S-covered Cu(111) at a coverage of 6.1 S atoms/nm², starting from the clean surface (cell area 0.66 nm²) was studied in r2SCAN+rVV10 (remark: from a provisional projection), where its baseline mean ICOHP per surviving Cu–Cu back bond, prior to modification, surface Cu that goes on to bond 1 added S equals -0.86 eV and its mean ICOHP of the intact Cu–Cu back bonds after modification, for surface Cu bonded to 1 added S equals -0.76 eV.